{"formula": "TlCuZrSe3", "sg": "Cmcm, no. 63", "xc": "r2SCAN", "bulk over shear modulus": 1.78, "longitudinal sound speed [km/s]": 3.22, "transverse sound speed [km/s]": 1.83, "mean sound speed [km/s]": 2.03, "Debye temperature [K]": 209, "minimum lattice thermal conductivity [W/(m K)]": 0.46}
{"formula": "VNi", "sg": "P4/mmm, no. 123", "xc": "r2SCAN", "remark": "metallic, and in good metals electrons carry most of the heat", "bulk over shear modulus": 2.45, "longitudinal sound speed [km/s]": 6.65, "transverse sound speed [km/s]": 3.42, "mean sound speed [km/s]": 3.83, "Debye temperature [K]": 504, "minimum lattice thermal conductivity [W/(m K)]": 1.5}
{"formula": "Sr2ZnO3", "sg": "Pnma", "xc": "r2SCAN", "bulk over shear modulus": 1.81, "longitudinal sound speed [km/s]": 5.53, "transverse sound speed [km/s]": 3.12, "mean sound speed [km/s]": 3.47, "Debye temperature [K]": 422, "minimum lattice thermal conductivity [W/(m K)]": 1.1}
{"formula": "Na3NpO4(OH)2", "sg": "Fdd2, no. 43", "xc": "r2SCAN", "bulk over shear modulus": 2.68, "longitudinal sound speed [km/s]": 3.73, "transverse sound speed [km/s]": 1.86, "mean sound speed [km/s]": 2.09, "Debye temperature [K]": 267, "minimum lattice thermal conductivity [W/(m K)]": 0.76}
{"formula": "Cu2ZrS3", "sg": "C2/m", "xc": "r2SCAN", "bulk over shear modulus": 2.44, "longitudinal sound speed [km/s]": 4.35, "transverse sound speed [km/s]": 2.24, "mean sound speed [km/s]": 2.51, "Debye temperature [K]": 281, "minimum lattice thermal conductivity [W/(m K)]": 0.69}
{"formula": "Zn2GeSiAs4", "sg": "I-4, no. 82", "xc": "r2SCAN", "bulk over shear modulus": 1.59, "longitudinal sound speed [km/s]": 5.19, "transverse sound speed [km/s]": 3.03, "mean sound speed [km/s]": 3.36, "Debye temperature [K]": 358, "minimum lattice thermal conductivity [W/(m K)]": 0.80}
{"formula": "CaCoN", "sg": "P4/mmm", "xc": "r2SCAN", "bulk over shear modulus": 1.70, "longitudinal sound speed [km/s]": 6.67, "transverse sound speed [km/s]": 3.83, "mean sound speed [km/s]": 4.25, "Debye temperature [K]": 513, "minimum lattice thermal conductivity [W/(m K)]": 1.3}
{"formula": "MnCoRhGa", "sg": "F-43m", "xc": "r2SCAN", "remark": "metallic, and in good metals electrons carry most of the heat", "bulk over shear modulus": 2.04, "longitudinal sound speed [km/s]": 5.53, "transverse sound speed [km/s]": 3.01, "mean sound speed [km/s]": 3.36, "Debye temperature [K]": 425, "minimum lattice thermal conductivity [W/(m K)]": 1.2}
{"formula": "ZnNiO2", "sg": "R-3m, no. 166", "xc": "r2SCAN+U", "bulk over shear modulus": 2.37, "longitudinal sound speed [km/s]": 6.79, "transverse sound speed [km/s]": 3.53, "mean sound speed [km/s]": 3.95, "Debye temperature [K]": 556, "minimum lattice thermal conductivity [W/(m K)]": 1.7}
{"formula": "Cu3Te4", "sg": "C2/m, no. 12", "xc": "r2SCAN+rVV10", "remark": "metallic, and in good metals electrons carry most of the heat", "bulk over shear modulus": 1.93, "longitudinal sound speed [km/s]": 2.71, "transverse sound speed [km/s]": 1.50, "mean sound speed [km/s]": 1.67, "Debye temperature [K]": 173, "minimum lattice thermal conductivity [W/(m K)]": 0.38}
{"formula": "Nb2CoGa3", "sg": "P63/mmc", "xc": "r2SCAN", "remark": "metallic, and in good metals electrons carry most of the heat", "bulk over shear modulus": 1.65, "longitudinal sound speed [km/s]": 6.03, "transverse sound speed [km/s]": 3.49, "mean sound speed [km/s]": 3.87, "Debye temperature [K]": 472, "minimum lattice thermal conductivity [W/(m K)]": 1.2}
{"formula": "BaZn2SnBi", "sg": "P4/nmm, no. 129", "xc": "r2SCAN+rVV10", "remark": "metallic, and in good metals electrons carry most of the heat", "bulk over shear modulus": 1.92, "longitudinal sound speed [km/s]": 3.41, "transverse sound speed [km/s]": 1.89, "mean sound speed [km/s]": 2.11, "Debye temperature [K]": 210, "minimum lattice thermal conductivity [W/(m K)]": 0.45}
{"formula": "HgP2", "sg": "R3m, no. 160", "xc": "r2SCAN+rVV10", "bulk over shear modulus": 1.94, "longitudinal sound speed [km/s]": 3.01, "transverse sound speed [km/s]": 1.66, "mean sound speed [km/s]": 1.85, "Debye temperature [K]": 195, "minimum lattice thermal conductivity [W/(m K)]": 0.44}
{"formula": "Hf2ZrSi", "sg": "Cmcm, no. 63", "xc": "r2SCAN", "remark": "metallic, and in good metals electrons carry most of the heat", "bulk over shear modulus": 1.83, "longitudinal sound speed [km/s]": 4.73, "transverse sound speed [km/s]": 2.66, "mean sound speed [km/s]": 2.96, "Debye temperature [K]": 323, "minimum lattice thermal conductivity [W/(m K)]": 0.75}
{"formula": "CaYPt2In4", "sg": "Amm2, no. 38", "xc": "r2SCAN", "remark": "metallic, and in good metals electrons carry most of the heat", "bulk over shear modulus": 2.36, "longitudinal sound speed [km/s]": 3.89, "transverse sound speed [km/s]": 2.03, "mean sound speed [km/s]": 2.27, "Debye temperature [K]": 240, "minimum lattice thermal conductivity [W/(m K)]": 0.56}
{"formula": "La4RhGa12", "sg": "Im-3m, no. 229", "xc": "r2SCAN", "remark": "metallic, and in good metals electrons carry most of the heat", "bulk over shear modulus": 1.49, "longitudinal sound speed [km/s]": 4.52, "transverse sound speed [km/s]": 2.69, "mean sound speed [km/s]": 2.98, "Debye temperature [K]": 324, "minimum lattice thermal conductivity [W/(m K)]": 0.73}